Na$_2$Ge$_2$Se$_5$ in Cmcm, -1.6% [010] uniaxial strain; DFT-PBE; calculated direct gap E$_g$,dir 1.622 eV
MgGe$_2$SiO$_5$ in P3m1; HSEsol (remark: doubtful: the step to a band edge, which was taken from another method's bands, may not hold here); calculated direct gap E$_g$,dir 1.255 eV
CdI2-type SnSe$_2$, +2% [1$\bar{1}$00] uniaxial strain; rev-vdW-DF2 (remark: doubtful: the gap is so narrow that the bands may be crossed or inverted); calculated direct gap E$_g$,dir 0.229 eV; vs expt.: unstrained SnSe2 (CdI2 type, P-3m1): smallest direct gap 1.97 eV (single crystal, 77 K, allowed direct transitions, optical absorption edge)
GaInO$_3$ in Cm, -0.75% [010] uniaxial strain; DFT-PBEsol; calculated direct gap E$_g$,dir 1.508 eV; vs expt.: unstrained GaInO3 (β-Ga2O3 type, C2/m): band gap 3.3 eV (approximate)
Cd6S3SeTe2 in P3m1, +3% biaxial strain in the (0001) plane; AM05; calculated direct gap E$_g$,dir 0.226 eV
cinnabar-type HgSe in P3221, +1% biaxial strain in the (0001) plane; DFT-PBEsol; calculated direct gap E$_g$,dir 0.669 eV; vs expt.: unstrained HgSe (F-43m): band gap 0.0 eV (zero-gap material)
CdSe in P6$_3$mc, constrained to the CdS lattice; DFT-PBE; calculated direct gap E$_g$,dir 0.938 eV; vs expt.: unstrained CdSe (hexagonal, P63mc): band gap 1.75 eV
CsRbBiTlCl6 in F-43m; PBE0; calculated direct gap E$_g$,dir 3.136 eV
zincblende InP, -3% [110] uniaxial strain; PBE+D3(BJ); calculated direct gap E$_g$,dir 0.495 eV; vs expt.: unstrained InP (zincblende, F-43m): band gap 1.29 eV (300 K)
Ga$_2$In$_2$S$_3$Se in P3m1, +1.5% equibiaxial strain in (0001), other strain components zero; HSE06@PBE; calculated direct gap E$_g$,dir 1.336 eV
Cr$_2$LiK$_3$O$_8$ in P$\bar{3}$m1; DFT-HSE06; calculated direct gap E$_g$,dir 4.253 eV
NbTaLi$_2$O$_6$ in C2/m, +1.2% [100] uniaxial strain; HSE06@PBE; calculated direct gap E$_g$,dir 5.806 eV
HgPbSe$_2$ in P$\bar{6}$m2, under an applied pressure of 0.5 GPa; PBEsol0; calculated direct gap E$_g$,dir 0.714 eV
Al$_3$Ga$_2$P$_3$As$_2$ in Cm, -1.5% biaxial strain parallel to (100); PBE+D3; calculated direct gap E$_g$,dir 1.758 eV
WMoSe3Te in P3m1, -1.6% uniaxial strain along [0001]; DFT-HSE06; calculated direct gap E$_g$,dir 1.838 eV
tetragonal Ru$_2$Si$_3$, -1.5% [001] uniaxial strain; HSE06@PBE; calculated direct gap E$_g$,dir 0.777 eV; vs expt.: unstrained Ru2Si3 (high-temperature, P-4c2): band gap 0.44 eV (thermal gap)
In2GaP3 in I-4m2, -1% biaxial strain in the (110) plane; HSE06@PBE; calculated direct gap E$_g$,dir 1.623 eV
rocksalt GeTe; GW (G0W0 from PBE); calculated direct gap E$_g$,dir 0.344 eV
ordered In$_{0.25}$Ga$_{0.75}$S in P3m1; HSE06@PBE; calculated direct gap E$_g$,dir 2.214 eV
CuNaO in P4/mmm; WC; calculated direct gap E$_g$,dir 1.261 eV
wurtzite AlSb in P63mc, +1% biaxial strain in the (11-20) plane, other dimensions held; WC; calculated direct gap E$_g$,dir 0.978 eV; vs expt.: unstrained AlSb (zincblende, F-43m): smallest direct gap 2.39 eV (0 K)
Al$_4$PbCaSe$_8$ in P422; HSE06@PBE; calculated direct gap E$_g$,dir 3.494 eV
SnTeO4 in Cmmm; GW (G0W0 from PBE); calculated direct gap E$_g$,dir 2.609 eV
8H-ZnS in P63mc, -1.5% biaxial strain in the (10-10) plane, other dimensions held; RPBE+D3; calculated direct gap E$_g$,dir 2.321 eV; vs expt.: unstrained ZnS (8H, P63mc): band gap 3.83 eV